formula	system	functional	remark	result
amorphous InGaZnO4 of low density (4.75 g/cm³)	O atom (of a hydroxyl; neighbours Ga at 1.94 Å (which has 4 O), Zn at 2.19 Å (4 O), Zn at 2.21 Å (4 O); H at 0.989 Å; 0.99 Å from the defect) at interstitial H (charge +1; as a hydroxyl; nearest metals Ga at 2.4 Å, Ga at 2.6 Å, Zn at 2.7 Å, Zn at 2.9 Å and In at 3.2 Å), 1 eV broadening, energy scale calibrated to ZnO's measured peak	r2SCAN with half a core hole	such values missed their lab check; a learned potential made the glass	photon energy at which the O K-edge absorption cross section first reaches 0.25 Mb 533.93 eV; centroid energy of the O K-edge absorption spectrum between 528 and 548 eV 539.99 eV; O K-edge XAS peak position (1st of 3 peaks) 535.6 eV; hν at the 2nd of 3 O K-edge absorption maxima 537.9 eV; E$_{peak}$ (O K-edge absorption, peak 3 of 3) 540.0 eV
non-crystalline In–Ga–Zn oxide with [In]:[Ga]:[Zn] = 2:1:3	O atom (neighbours Ga at 1.91 Å (which has 4 O), Zn at 1.96 Å (4 O), Zn at 2.04 Å (4 O), Zn at 2.07 Å (4 O); 2.21 Å from the defect) at an O vacancy (charge +2; the missing O was bonded to 2 Ga and 2 Zn; nearest metals Ga at 2.1 Å, Zn at 2.2 Å, Zn at 2.4 Å, Ga at 2.4 Å and Zn at 3.2 Å), broadening of 1 eV, energy axis shifted so the ZnO peak matches experiment	r2SCAN with half a core hole	such values missed their lab check; a learned potential made the glass	photon energy at which the O K-edge absorption cross section first reaches 0.25 Mb 531.88 eV; centroid energy of the O K-edge absorption spectrum between 528 and 548 eV 539.19 eV; O K-edge XAS peak position (1st of 4 peaks) 534.8 eV; hν at the 2nd of 4 O K-edge absorption maxima 537.1 eV; E$_{peak}$ (O K-edge absorption, peak 3 of 4) 540.0 eV; energy of the 4th of 4 peaks in the oxygen K-edge X-ray absorption spectrum 545.1 eV
amorphous Ga-Zn oxide (Ga:Zn = 5:1)	O atom (neighbours Ga at 1.83 Å (which has 4 O), Ga at 1.87 Å (4 O), Ga at 1.89 Å (5 O)), defect-free, quenched sample 8, 1 eV broadening, energy scale calibrated to ZnO's measured peak	r2SCAN with a full core hole	such values missed their lab check; a learned potential made the glass	photon energy at which the O K-edge absorption cross section first reaches 0.25 Mb 533.51 eV; centroid energy of the O K-edge absorption spectrum between 528 and 548 eV 538.86 eV; O K-edge XAS peak position (1st of 2 peaks) 535.7 eV; hν at the 2nd of 2 O K-edge absorption maxima 545.9 eV
amorphous Ga-Zn oxide (Ga:Zn = 1:5)	O atom (neighbours Zn at 1.95 Å (which has 4 O), Zn at 2.02 Å (4 O), Zn at 2.02 Å (4 O), Zn at 2.07 Å (4 O)), defect-free, quenched sample 1, 1 eV broadening, energy scale calibrated to ZnO's measured peak	r2SCAN with a full core hole	such values missed their lab check; a learned potential made the glass	photon energy at which the O K-edge absorption cross section first reaches 0.25 Mb 532.10 eV; centroid energy of the O K-edge absorption spectrum between 528 and 548 eV 538.47 eV; O K-edge XAS peak position (1st of 3 peaks) 534.1 eV; hν at the 2nd of 3 O K-edge absorption maxima 537.4 eV; E$_{peak}$ (O K-edge absorption, peak 3 of 3) 544.0 eV
amorphous indium-gallium oxide (1:5 In:Ga)	O atom (neighbours Ga at 1.84 Å (which has 4 O), Ga at 1.89 Å (4 O), In at 2.10 Å (6 O)), defect-free, melt-quenched sample 2, broadened by 1 eV, energy scale aligned to the experimental peak of ZnO	r2SCAN with half a core hole	such values missed their lab check; a learned potential made the glass	photon energy at which the O K-edge absorption cross section first reaches 0.25 Mb 532.63 eV; centroid energy of the O K-edge absorption spectrum between 528 and 548 eV 539.23 eV; O K-edge XAS peak position (1st of 3 peaks) 534.9 eV; hν at the 2nd of 3 O K-edge absorption maxima 538.1 eV; E$_{peak}$ (O K-edge absorption, peak 3 of 3) 545.7 eV
amorphous In$_2$O$_3$	O atom (neighbours In at 2.17 Å (which has 6 O), In at 2.18 Å (6 O), In at 2.29 Å (6 O), In at 2.37 Å (6 O)), defect-free, melt-quenched sample 5, broadened by 1 eV, energy scale aligned to the experimental peak of ZnO	LAK with a full core hole on r2SCAN geometries	such values missed their lab check; a learned potential made the glass	photon energy at which the O K-edge absorption cross section first reaches 0.25 Mb 531.04 eV; centroid energy of the O K-edge absorption spectrum between 528 and 548 eV 538.07 eV; O K-edge XAS peak position (1st of 2 peaks) 532.9 eV; hν at the 2nd of 2 O K-edge absorption maxima 537.6 eV
non-crystalline In–Ga–Zn oxide with [In]:[Ga]:[Zn] = 3:2:1	O atom (neighbours Zn at 1.86 Å (which has 4 O), In at 2.07 Å (5 O), In at 2.09 Å (5 O); 1.98 Å from the defect) at an O vacancy (charge +2; the missing O was bonded to 2 In, 1 Ga and 1 Zn; nearest metals In at 2.5 Å, Zn at 2.5 Å, In at 2.6 Å, Ga at 3.1 Å and Ga at 3.1 Å), broadening of 1 eV, energy axis shifted so the ZnO peak matches experiment	r2SCAN with half a core hole	such values missed their lab check; a learned potential made the glass	photon energy at which the O K-edge absorption cross section first reaches 0.25 Mb 531.77 eV; centroid energy of the O K-edge absorption spectrum between 528 and 548 eV 538.49 eV; O K-edge XAS peak position (1st of 3 peaks) 534.0 eV; hν at the 2nd of 3 O K-edge absorption maxima 536.8 eV; E$_{peak}$ (O K-edge absorption, peak 3 of 3) 542.7 eV
amorphous gallium-zinc oxide (1:2 Ga:Zn)	O atom (neighbours Ga at 1.83 Å (which has 4 O), Zn at 1.94 Å (4 O), Zn at 2.01 Å (4 O)), defect-free, melt-quenched sample 6, broadened by 1 eV, energy scale aligned to the experimental peak of ZnO	r2SCAN with a full core hole	such values missed their lab check; a learned potential made the glass	photon energy at which the O K-edge absorption cross section first reaches 0.25 Mb 532.01 eV; centroid energy of the O K-edge absorption spectrum between 528 and 548 eV 538.62 eV; O K-edge XAS peak position (1st of 4 peaks) 534.3 eV; hν at the 2nd of 4 O K-edge absorption maxima 536.8 eV; E$_{peak}$ (O K-edge absorption, peak 3 of 4) 540.7 eV; energy of the 4th of 4 peaks in the oxygen K-edge X-ray absorption spectrum 546.2 eV